C2H4 adsorbed on bare W(110), coverage 0.88 per nm², intact / RPBE / shortest bond from adsorbate C to surface W 2.20 angstrom